Simulation summary

At the HISS level, O_i in a-In-Ga-Zn-O (In:Ga:Zn = 4:1:1) (at a site where it rests at charge 0 as a peroxide ion, with O bonded to In at 2.32 Å, In at 2.35 Å, Zn at 2.49 Å, and O bonded to In at 2.24 Å, In at 2.27 Å, In at 2.62 Å) (remark: a learned potential made the glass; not checked against measurements, and a related check on crystals missed; a single hole may be bound too weakly; one site in one model; includes a lasting rearrangement of the glass) shows an effective correlation energy U of -1.26 eV.
At the PBEsol on r²SCAN geometries level, indium interstitial in amorphous CaMgSi2O6 (charge state q = +1, electron chemical potential at midgap, average over the cells' most stable sites) (remark: not checked against measurements; a learned potential made the glass) shows a solution energy (against bulk In) of 0.78 eV and a solution energy (against a free In atom) of -1.94 eV.
At the r²SCAN+rVV10 level, Ni single adatom on anatase TiO2 (101), no adsorbates shows a distance to the nearest O atom (at the easiest hop's saddle) of 1.93 Å, a height above the clean surface's outermost atom (at the easiest hop's saddle) of 0.38 Å, a Bader charge (at the easiest hop's saddle) of 0.82 e and a magnitude of its Hirshfeld spin moment (at the easiest hop's saddle) of 1.00 μB.
According to r²SCAN on HSE06 geometries, a nearest-neighbor Cl_O–Mg_Zr pair in m-ZrO2 (charge -2, spin 1/2, on the O site with 3 Zr at a mean 2.09 Å, about C1 symmetry, nucleus: Zr with 7 O at 2.07 to 2.27 Å, 3.18 Å from the atom with the most spin) (remark: hardly checked against measurements for such a metal; the orbital term is left out, and may be large; the isotropic part lacks core polarization; in a test radical the isotropic part was over 25% off the all-electron value) has an axial ⁹¹Zr hyperfine coupling b (A∥ = a + 2b) of -6.38 MHz.
According to r²SCAN, Ga2O3 (R-3c) (α-Al2O3 structure type, tensile axis ∥ [0001], other σ_ij = 0) (remark: past the first instability in r2SCAN) has a transverse strain (along [2-1-10], at 12.5% tensile strain) of -2.3 %, a transverse strain (along [2-1-10], at 15% tensile strain) of -2.6 %, a transverse strain (along [2-1-10], at 17.5% tensile strain) of -2.8 %, a transverse strain (along [2-1-10], at 20% tensile strain) of -2.6 %, a transverse strain (along [2-1-10], at 21.2% tensile strain) of -2.6 % and a transverse strain (along [2-1-10], at 22.5% tensile strain) of -2.1 %.
According to r²SCAN molecular dynamics, the recoil ejection of CuH from the surface of copper (111) (clean starting surface, added hydrogen coverage 13.7 nm⁻²) (CuH with its shared ligands kicked outward normal to the surface, its Cu bonded to 9 surface Cu and 2 surface H atoms, its H atoms making 2 bonds to surface Cu, Cu 0.79 Å under the uppermost atom, 0.66 nm², 0 K, one run at 5.716 eV recoil) has a gain in potential energy (at 132.57 fs) of 5.03 eV and a gain in potential energy (at 180.97 fs) of 5.18 eV.
According to HSE, a nearest-neighbor Y_Hf–V_O pair in HfSiO4 (I41/amd) (most stable configuration of each charge state) (remark: not checked against measurements) has a relaxation volume (charge -1, Fermi level at the valence band top) of 4.7 Å³, a relaxation volume (charge -1, Fermi level at the conduction band bottom) of 0.7 Å³, a slope of the formation energy with tensile biaxial strain in the (001) plane (charge -1, Fermi level at the valence band top) of -92 meV/%, a slope of the formation energy with tensile strain under uniaxial stress along [100] (charge -1, Fermi level at the valence band top, minimum over orientations) of -60 meV/% and a slope of the formation energy with tensile strain under uniaxial stress along [100] (charge -1, Fermi level at the valence band top, maximum over orientations) of -28 meV/%.
According to r²SCAN, a Ga atom (bonded to 5 O and 1 H; to 5 O without the defect; 2.10 Å from the defect) at an O vacancy with two H 3.5 and 4.1 Å away (charge 0; as two H on metals; the missing O was bonded to 1 In and 2 Ga; the metals nearest to the vacant site are Ga at 2.0 Å, In at 2.0 Å, Ga at 2.3 Å, In at 3.0 Å and In at 3.5 Å) in amorphous oxide of In and Ga in the atomic ratio 1:2 (remark: such values missed their lab check; a learned potential made the glass) has a quadrupole coupling C_Q of ⁷¹Ga of -21.3 MHz and a field-gradient asymmetry η of 0.69.
According to DD-PBE0 on HSE06 geometries, Co_Si in zinc-blende SiGe (an ordered alloy, charge -1, spin 1, about Cs symmetry, nucleus: Si with 4 Ge at 2.41 to 2.42 Å, 3.85 Å from the atom with the most spin, mean of 2 alike) (remark: the isotropic part lacks core polarization) has an isotropic ²⁹Si hyperfine coupling a of 2.04 MHz and an axial ²⁹Si hyperfine coupling b (A∥ = a + 2b) of 0.88 MHz.
According to r²SCAN+rVV10 + transition-state theory with a kT/h prefactor, a Ge dangling bond (backed by two Ge and one O) near the interface of Al2O3 on Ge(001) (0.3 Å into the Ge from interface 2, the lower (001) face of Ge against Al2O3, total charge 0, reaction: Ge-H + H′2 → Ge-H′ + HH′) (remark: one path at one site in one model; more than one step, with one saddle converged; not checked against measurements) has a log10 of the zero-point-corrected forward rate per second (at 125 °C) of -7.6, a log10 of the zero-point-corrected forward rate per second (at 400 °C) of 1.0, a log10 of the zero-point-corrected reverse rate per second (at 125 °C) of -7.6 and a log10 of the zero-point-corrected reverse rate per second (at 400 °C) of 1.0.
According to HSE06 on r²SCAN+rVV10 geometries, an α-In2Se3-structured AlInSe2Te monolayer ordered Se-Al-Te-In-Se from its bottom face (ref. polar phase with the 4-coordinated metal on the bottom, AbCaB stacking with both metals 6-coordinated and the central anion centred, polar-phase lattice constant) (remark: not checked against measurements; rough at this method's coarser settings) has an energy relative to the polar form of 104.67 meV per 5-atom cell.
At the ωB97X-D3(BJ) level, the bimolecular gas-phase abstraction step GeH3 + ScBr3 → GeH3Br + ScBr2 shows a Ge-Br distance (new bond in the second product) of 2.30 Å, a Ge-Br Mayer bond order (new bond in the second product) of 1.01 and a Hirshfeld charge on the Ge in the second product of 0.30 e.
According to r²SCAN ΔSCF on r²SCAN+rVV10 geometries, an N atom (in N2O; bonded to N, and to C of the surface) of reacted N2O (turned into CH3N2O (with CH3 from the slab, on Si)) on Si(111), with one CH3 on each top Si atom (coverage 0.87 per nm²) (remark: other products may be lower; less sure, as electrons probably drifted into a level that the hole pulls down) has a core-level N 1s binding energy (from the vacuum level of the adsorbate-free surface, calibrated to one measured line) of 403.39 eV.
According to r²SCAN + T-matrix, Fe_i in zinc-blende AlSb (charge state 0, 2 unpaired spins) (remark: not checked against measurements; leaves out scattering by the defect's spin or reorientation) has a lowest resonant phonon-scattering frequency (sharp or broad, from the scattering phase shifts) of 2.9 THz.
At the HSE06 on r²SCAN geometries level, an O atom (bonded to 1 Ga and 2 Zn; 2.72 Å from the defect) at interstitial H (charge +1; as a hydroxyl; nearest metals Zn at 2.5 Å, Ga at 2.5 Å, Ga at 2.5 Å, Ga at 2.6 Å and Zn at 2.8 Å) in amorphous oxide of Ga and Zn in the atomic ratio 1:1 (remark: such values missed their lab check; a learned potential made the glass; includes a lasting rearrangement of the glass) shows a quadrupole coupling C_Q of ¹⁷O of 3.93 MHz.
At the DD-PBE0 on HSE06 geometries level, Ir_i in zinc-blende GaAs (F-43m) (charge +2, spin 1/2, about Cs symmetry, nucleus: As with 1 Ir at 2.42 Å and 3 Ga at 2.47 to 2.51 Å, 2.42 Å from the atom with the most spin, mean of 2 alike) (remark: rough, as it's sensitive to the k-mesh; the isotropic part lacks core polarization) shows an isotropic ⁷⁵As hyperfine coupling a of 6.84 MHz and an axial ⁷⁵As hyperfine coupling b (A∥ = a + 2b) of 14.7 MHz.
At the DD-r²SCAN + one-dimensional multiphonon theory with HSE06 coupling level, Li on Zn's site next to Si on Ga's site in InGaZnO4 (P2/m) (with its cations ordered, net spin 1 μB at charge +1 and 0 μB at charge 0) (remark: other routes probably dominate; such values missed their lab check badly, and real capture can be far faster) shows a direct multiphonon capture cross-section at 300 K (electron capture at charge +1) of 1e-21 cm².
According to binary-encounter-Bethe (BEB) theory on Hartree-Fock orbitals with an ωB97M-V threshold, gaseous GeMe3Et (name: ethyltrimethylgermane) (remark: this method missed its lab check) has a peak total electron-impact ionization cross section of 17.9 Å².
At the PBEsol on HSE06 geometries level, C on O's site next to Sc on Hf's site in HfZrO4 (Pc) (polar orthorhombic phase, Hf and Zr in alternate (001) planes, charge +2, spin 1/2, on the O site with 1 Hf and 2 Zr at a mean 2.11 Å, about C1 symmetry, nucleus: O with 2 Zr at 2.12 to 2.26 Å, 1 Sc at 2.15 Å and 1 Hf at 2.20 Å, 2.68 Å from the atom with the most spin) shows an isotropic ¹⁷O hyperfine coupling a of -7.98 MHz, an axial ¹⁷O hyperfine coupling b (A∥ = a + 2b) of -2.29 MHz, a quadrupole coupling eQVzz/h of ¹⁷O of -1.27 MHz and a net spin on the atom (in its Voronoi cell) of 0.018 electrons.
According to rev-vdW-DF2, the reaction Ru(dmbd)(CO)2* → Ru(CO)2* + dmbd* on Al/Ru-terminated RuAl(110) (dmbd: 2,3-dimethylbutadiene) (remark: the saddle is mainly another motion than the bond's breaking) has a Ru-C distance in the transition state (breaking bond) of 2.15 Å, a magnitude of the transition state's imaginary frequency (rigid slab) of 64 cm-1, a net Bader charge on the adsorbate in the transition state of -2.26 e and a zero-point correction to the forward barrier of -0.06 eV.
At the ωB97M-V//ωB97X-D3(BJ) level, the gas-phase protolysis TiCpCl3 + HI → TiCl3I + CpH (remark: this method missed its lab check on activation energies) shows an activation enthalpy at 298 K (from separated reactants, singlet path) of 162.7 kJ/mol.
At the r²SCAN level, Si_Ga substitutional defect at a 90° Shockley partial with Sb core in GaSb (F-43m) (Burgers vector 1/6⟨112⟩, line along ⟨110⟩, glide plane (111), core structure: glide set, with the double-period reconstruction, one defect per 17.3 Å of line) shows a distance from Si to its nearest atom (at the core, charge -1) of 2.57 Å, a Löwdin charge of Si (at the core, charge -1) of -0.01 e, a distance of its best site from the core's centre (charge -1) of 4.8 Å and an excess Voronoi volume of its best site in the clean core (charge -1) of -2.4 %.
At the r²SCAN+rVV10 level, Pt_Mo in rhombohedral MoS2 shows a distance from the Pt atom to its nearest neighbour, S (charge +1) of 2.31 Å, a displacement of the Pt atom from the lattice site (charge +1) of 0.55 Å, a distance from the Pt atom to its nearest neighbour, S (charge -1) of 2.31 Å, a displacement of the Pt atom from the lattice site (charge -1) of 0.65 Å, a distance from the Pt atom to its nearest neighbour, S (charge -2) of 2.31 Å and a displacement of the Pt atom from the lattice site (charge -2) of 0.67 Å.
According to rev-vdW-DF2, an ordered monolayer of the carboxylic acid C9H18O2 (R-COOH → RCOO* + H*, R = octyl, H* on a surface anion) on bare RuO2(110) (5.1 molecules per nm², 2 per cell) (remark: not checked against measurements; r2SCAN+rVV10's magnetism here may be an artefact) has a work function of the uncoated surface of 5.70 eV.
According to r²SCAN, In diffusion by exchange with a vacancy in Zr (P63/mmc) (Zr-site substitutional–vacancy pair, vacancy also on the Zr site) has a magnetic moment of In (at the transition state) of 0 μB, a relaxation volume (at the transition state) of -10.0 Å³ and a shortest In-Zr distance (at the transition state) of 2.90 Å.
At the HSE06 on r²SCAN geometries level, an extra Mn atom in amorphous HfSiO4 (mean over cells' lowest sites) (remark: not checked against measurements; a learned potential made the glass; charge or spin leaves the guest in some cells; this method may prefer other sites; inside a band) shows a transition level above valence band (+4/+3) of -0.06 eV.
According to r²SCAN+rVV10, a surface O atom (bonded to O and 3 Al; 3.6 Å below the adsorbate-free surface's top heavy atom) beside reacted F2 (split into 2 × F (on Al)) on amorphous Al2O3 with 7.2 F per nm² (coverage 0.90 per nm²) (remark: one small patch, and a learned potential made the glass; the surface is metastable, as it has a lower form; other products may be lower) has a bond length O-O of 1.53 Å, a shortest bond length O-Al of 1.86 Å and a longest bond length O-Al of 2.17 Å.
According to r²SCAN-D4//ωB97X-D3(BJ), the gas-phase dissociative ionization e⁻ + CrCp(CO)2(NO) → Cr(CO)2(NO) + Cp⁺ + 2 e⁻ (remark: not checked against measurements; the double hybrid and the other functionals disagree) has a thermochemical threshold energy at 0 K of 13.01 eV.
According to transition-state theory on HSE06-D3(BJ)//r²SCAN+rVV10 with a ωB97M-V cluster correction, the reaction (O)2SiHCl* + H2O → (O)2SiH(OH)* + HCl (co-reactant's ligand exchange; following O-H* + SiHCl3 → O-SiHCl2* + HCl and then O-H* + O-SiHCl2* → (O)2SiHCl* + HCl; the grafted Si is bonded to two O of the surface) on amorphous SiO2 with 4.1 OH per nm² (1.45 nm² cell) (remark: r2SCAN+rVV10 missed its lab check on barriers; one patch of a glass that a learned potential made; the saddle may be that of another motion) has a log10 of the rate of crossing the barrier in s⁻¹ (from the gas at 1 Torr, per free site, 100 °C) of -4.0, a log10 of the rate of crossing the barrier in s⁻¹ (from the gas at 1 Torr, per free site, 200 °C) of -3.0, a log10 of the rate of crossing the barrier in s⁻¹ (from the gas at 1 Torr, per free site, 300 °C) of -2.4, a log10 of the rate of crossing the barrier in s⁻¹ (from the gas at 1 Torr, per free site, 400 °C) of -1.9, a log10 of the rate constant of crossing the barrier in s⁻¹ (from the adsorbed state, 100 °C) of -0.7 and a log10 of the rate constant of crossing the barrier in s⁻¹ (from the adsorbed state, 200 °C) of 1.6.
At the HSE level, Na on Sr's site next to Na on Sr's site in tetragonal SrTiO3 (I4/mcm) (charge -1, spin 1/2, about C1 symmetry, nucleus: O with 2 Ti at 2.07 Å and 2 Sr at 2.75 to 2.79 Å, with the most spin) (remark: this charge is never the stable one; some of the distortion may be the host's own) shows a principal ¹⁷O hyperfine value (smallest in size) of 70.5 MHz, a principal ¹⁷O hyperfine value (middle in size) of 70.6 MHz, a principal ¹⁷O hyperfine value (largest in size) of -267 MHz and a core-polarization part of the isotropic ¹⁷O hyperfine coupling of 96.9 MHz.
According to ωB97M-V//ωB97X-D3(BJ), the homogeneous gas-phase protolytic reaction between SiH2Cl2 and CH3C(O)OH producing SiHCl2OC(CH3)(O) and H2 has a Eckart tunneling factor at the highest transition state (100 °C) of 1.8, a Eckart tunneling factor at the highest transition state (200 °C) of 1.4, a Eckart tunneling factor at the highest transition state (300 °C) of 1.3 and a Eckart tunneling factor at the highest transition state (400 °C) of 1.2.
According to PBE0-D3(BJ)/SMD//B3LYP-D4 with 12 explicit outer waters, [Cd(H2O)7]²⁺ + C10H12N2O8⁴⁻ ⇌ [Cd(C10H12N2O8)(H2O)]²⁻ + 6 H2O (aq) (ligand, in any protonation state: ethylenediaminetetraacetate) (remark: the same calculation in ωB97M-V/SMD missed its lab check; the method's mean absolute error on like measurements is 3.3 log units) has a log10 of the binding constant at 25 °C of 32.5.